DFT results

Al₂AuCuS₄ [I4̄2m] was studied in DFT (r2SCAN), where its DOS-weighted average of E − E_VBM over occupied S 3p states equals -4.35 eV. Within r2SCAN+rVV10, BaSe₃Te [P2₁/m] is found to have a DOS-weighted average of E − E_VBM over occupied Se 4p states of -1.84 eV. Within r2SCAN+rVV10, At₄TeTl₂ [I4/mmm] is found to have a DOS-weighted average of E − E_VBM over occupied Te 5p states of -2.51 eV, an At 6p orbital occupancy per atom of 5.1 and a DOS-weighted average of E − E_VBM over occupied At 6p states of -2.00 eV. BiCl₆Cs₂Na [Fm3̄m] was studied in r2SCAN+rVV10, where its DOS-weighted average of E − E_VBM over occupied Cl 3p states equals -1.53 eV. AcBr₆CsSr [P3̄1c] was studied in r2SCAN+rVV10, where its DOS-weighted average of E − E_VBM over occupied Br 4p states equals -0.69 eV. Ag₇PaSe₆ [R3] was studied in DFT (r2SCAN), where its DOS-weighted average of E − E_VBM over occupied Se 4p states equals -2.45 eV. K₂NaSbSe₄ [I4̄2m] was studied in r2SCAN+rVV10, where its DOS-weighted average of E − E_VBM over occupied Se 4p states equals -1.40 eV. Cl₆RbRhTl [P312] was studied in r2SCAN+rVV10, where its DOS-weighted average of E − E_VBM over occupied Rh 4d states equals -3.03 eV, its Cl 3p orbital occupancy per atom equals 5.4 and its DOS-weighted average of E − E_VBM over occupied Cl 3p states equals -3.12 eV.